Simulation summary

With DFT-LDA, we obtain for IrFeSi₈ (Cmmm, orthorhombic) a density of states within about 0.2 eV of the Fermi level of 0.301 states/eV per atom.

With HSE, we obtain for RhRuHfMg (F-43m, cubic) a density of states within about 0.2 eV of the Fermi level of 0.407 states/eV per atom, a mean Fermi velocity of 7.724 10⁵ m/s, a shear modulus (Hill average) of 84.46 GPa, a Young's modulus (Hill average) of 217.8 GPa, an elastic constant C11 of 297.9 GPa and an elastic constant C12 of 109.1 GPa.

With r2SCAN-L, we obtain for SnHfS₄ (P2/m, monoclinic) a theoretical band gap of 0.31 eV.

Calculations on 3R-silver indium oxide with r²SCAN yield a bulk modulus of 127 GPa.

Calculations on Ba₃Se₂Te (P-3m1, trigonal) with r²SCAN yield a lattice constant a of 4.791 Å, a lattice constant c of 11.77 Å, a density of 4.951 g/cm³ and a mean distance to the nearest neighbour of 3.369 Å.

With N12, we obtain for SnCdPAs (I2₁2₁2₁, orthorhombic) (biaxially strained by -2% in the (100) plane) an energy relative to the unstrained cell of 5.812 meV/atom and a mean in-plane stress, positive in tension of -1.704 GPa.

With TPSS, we obtain for BeMg₃N₂O (P4/mmm, tetragonal) a formation energy of -1.39 eV/atom.

With PET-MAD-S 1.6 (machine-learned potential), we obtain for IrPdCuGa (F-43m) a longitudinal speed of sound in a polycrystal of 4.683 km/s, a transverse speed of sound in a polycrystal of 2.203 km/s and an elastic Debye temperature of 311.0 K.

With PET-OMAD-S (machine-learned potential), we obtain for CdIn4P4Se (R3m) a shear modulus (Hill average) of 27.60 GPa, a Young's modulus (Hill average) of 72.00 GPa, an elastic constant C11 of 104.6 GPa, an elastic constant C12 of 41.85 GPa, an elastic constant C13 of 36.43 GPa and an elastic constant C33 of 113.2 GPa.

Calculations on InSbS₃ (C2/m, monoclinic) with PET-MAD-S 1.6+D3(BJ) (machine-learned potential) (remark: without LO-TO splitting) yield a highest zone-center phonon frequency of 323 cm-1.

With HSE, we obtain for Au₆Nb₂Ta (R-3m, rhombohedral) (pressure: 2 GPa) a theoretical band gap of 0.00 eV.

Calculations on Zn₂AuTi (Fm-3m, cubic) with r²SCAN yield an electron-phonon coupling constant λ of 0.651 and an electrons' mean free path at 300 K of 2.780 nm.

Calculations on Sr4SbAs (P4/mmm) with r²SCAN yield a resistivity times mean free path, ρλ (along c) of 28.71 10⁻¹⁶ Ω m².

With HSE, we obtain for MoGeSi (I4mm, tetragonal) (remark: without LO-TO splitting) a highest zone-center phonon frequency of 376 cm-1.

Calculations on Zn₃Se₂Te (P3m1, trigonal) with GGA-PBEsol yield a mean electron effective mass of 0.08 m_e.

Calculations on CuIrTi (Cmcm, orthorhombic) with DFT-LDA yield a volume of 13.8 Å³/atom.

With r²SCAN, we obtain for RbTlPdF3Br (Pm) (-2% biaxial strain in the (001) plane) a lattice constant a of 6.274 Å, a lattice constant b of 3.777 Å, a lattice constant c of 6.639 Å, a density of 5.799 g/cm³, a mean distance to the nearest neighbour of 2.272 Å and a shortest distance from Rb to its first shell of neighbours of 2.800 Å.

Calculations on NiPt₇ (Fm-3m, cubic) with r2SCAN+SOC yield a largest spin moment on one atom of 1.051 μB and a largest orbital moment on one atom, in size of 0.063 μB.

Calculations on CoCuP (P4/nmm, tetragonal) with PET-OMat-S (machine-learned potential) yield a formation energy of -0.32 eV/atom.

Calculations on Al₄As₃Sb (R3m, rhombohedral) (in the Ga₄As₃Sb lattice) with GGA-PBEsol yield a lowest optical phonon at the zone centre (negative if imaginary) of 45.56 cm⁻¹.

Calculations on Ag3PdCu2Sn2 (Amm2) with r²SCAN yield a phonon-limited resistivity at 300 K of 17.2 μΩ cm.

With r²SCAN, we obtain for IrBa₂O₃ (Immm, orthorhombic) a volume of 17.5 Å³/atom.

Calculations on CrSc₂N₃ (I4/mmm, tetragonal) (in the Sc₂TiN₃ lattice) with rVV10 yield a density of states within about 0.2 eV of the Fermi level of 0.243 states/eV per atom, a spin polarisation near the Fermi level of 64.92 % and a largest spin moment on one atom of 2.555 μB.

With GGA-PBEsol, we obtain for AlIn₃SbP₃ (Pm, monoclinic) a formation energy of -0.19 eV/atom.

Calculations on AlGa₂InP₄ (Pmm2, orthorhombic) with HISS yield a theoretical band gap of 2.42 eV.

Calculations on B-tantalum(V) oxide (C2/c, monoclinic) (biaxially strained by -1.5% in the (001) plane) with GGA-PBEsol yield a lowest optical phonon at the zone centre (negative if imaginary) of 79.92 cm⁻¹, a mean electronic relative permittivity of 5.647 and a long-wavelength refractive index (mean over directions) of 2.376. In the lab, unstrained Ta2O5 (phase not stated) shows an electronic permittivity of 4.84 (refractive index squared) and a refractive index of 2.28 (at 400 nm).

Calculations on α-PbO2-type stannic oxide (under biaxial strain of +2.4% in the (001) plane, other dimensions fixed) with GGA-PBEsol yield a lowest optical phonon at the zone centre (negative if imaginary) of 132.7 cm⁻¹.

Calculations on GeSi₄C₄Sn (P3m1, trigonal) with GGA-PBEsol (remark: without LO-TO splitting) yield a highest zone-center phonon frequency of 851 cm-1.

Calculations on Zn₅MgS₂Te₄ (P3m1, trigonal) with GGA-PBEsol yield an elastic constant C13 of 32.15 GPa, an elastic constant C33 of 102.1 GPa, an elastic constant C44 of 16.18 GPa, a Poisson's ratio (Hill average) of 0.322, a longitudinal speed of sound in a polycrystal of 4.021 km/s and a transverse speed of sound in a polycrystal of 2.062 km/s.

With PET-OMat-S (machine-learned potential), we obtain for Gd₄P₃Sb (Cmmm, orthorhombic) a lowest optical phonon at the zone centre (negative if imaginary) of 70.14 cm⁻¹.

With GGA-PBEsol, we obtain for BeCd3Te4 (P-43m) a volume of 30.7 Å³/atom.

Calculations on Pd₂KP₂ (I4/mmm, tetragonal) with rVV10 yield a formation energy of -0.42 eV/atom.